Calculated properties

crystal & system & theory & remark & result \\
\hline
slab model of the tetragonal HfO₂ (101) surface (P42/nmc, free-standing, 5 cation layers) & indexed on a 3.6 × 3.6 × 5.2 Å cell, with 3 NH3 taken up on each face per 45 Å² cell & r2SCAN+rVV10 & not checked against measurements; it may have no barrier to the lower form; only metastable & mean cation Bader charge in cation layer 1 (counted from the surface, mean of both faces) 2.64 e; mean cation Bader charge in cation layer 2 (counted from the surface, mean of both faces) 2.66 e; mean cation Bader charge in cation layer 3 (counted from the surface, mean of both faces) 2.67 e \\
slab model of the orthorhombic Pca21 Hf₀.₅Zr₀.₅O₂ (001) surface (free-standing, 6 cation layers) & polar axis c, Hf and Zr in alternate planes, 1×2 cell, with 1 × (O²⁻ added on the positive face and O²⁻ taken off on the negative face) per 53 Å² cell & r2SCAN+rVV10 & not checked against measurements; it may have no barrier to the lower form; only metastable & mean cation Bader charge in cation layer 1 (counted from the polarization's positive face) 2.58 e; mean cation Bader charge in cation layer 2 (counted from the polarization's positive face) 2.66 e; mean cation Bader charge in cation layer 3 (counted from the polarization's positive face) 2.67 e; mean cation Bader charge in cation layer 4 (counted from the polarization's positive face) 2.67 e; mean cation Bader charge in cation layer 5 (counted from the polarization's positive face) 2.65 e; mean cation Bader charge in cation layer 6 (counted from the polarization's positive face) 2.58 e \\
slab model of the orthorhombic Pca21 ZrO₂ (101) surface (free-standing, 12 cation layers) & polar axis c, with 1 × (F⁻ added on the positive face and O replaced by F on the negative face) per 37 Å² cell & r2SCAN+rVV10 & not checked against measurements & mean cation Bader charge in cation layer 1 (counted from the polarization's positive face) 2.63 e; mean cation Bader charge in cation layer 2 (counted from the polarization's positive face) 2.67 e; mean cation Bader charge in cation layer 3 (counted from the polarization's positive face) 2.68 e; mean cation Bader charge in cation layer 4 (counted from the polarization's positive face) 2.68 e; mean cation Bader charge in cation layer 5 (counted from the polarization's positive face) 2.68 e; mean cation Bader charge in cation layer 6 (counted from the polarization's positive face) 2.68 e \\